compound	case	functional	remark	result
dimer-reconstructed Si(100)-(2×1) surface, each dimer atom capped by one H, after uptake of 2.5 HCl nm⁻²	reaction HCl(g) → HCl(surface, split or whole), A = 1.18 nm² per surface cell	rev-vdW-DF2//r2SCAN+rVV10	r2SCAN+rVV10 missed its lab check on metals; a rebuilt layer, which a real surface needn't reach	mean ΔE_rxn from zero up to this coverage -0.93 eV; mean ΔE_rxn from 1.7 nm⁻² up to this coverage -0.75 eV
surface of amorphous Al₂O₃, initially clean, with HCl adsorbed at an areal density of 0.9 nm⁻²	reaction HCl(g) → HCl(surface, split or whole), A = 1.11 nm² per surface cell	r2SCAN+rVV10	not checked against measurements; a rebuilt layer, which a real surface needn't reach; one patch of a glass that a learned potential made	mean ΔE_rxn from zero up to this coverage -2.59 eV
hydroxylated monoclinic HfO₂ (001) slab, 7.6 bridging OH per nm², 7.6 OH per nm² replaced by Cl	reaction OH(surface) + 1/2 Cl2(g) → Cl(surface) + 1/2 O2(g) + 1/2 H2(g), A = 1.05 nm² per surface cell	HSE06//r2SCAN+rVV10	not checked against measurements	mean ΔE_rxn from zero up to this coverage 1.84 eV
initially bare Cu(111), after adsorbing 4.6 Cl per nm²	reaction Cl(g) → Cl(surface), 0.66 nm² cell	r2SCAN+rVV10	this method missed its lab check	mean ΔE_rxn from zero up to this coverage -3.64 eV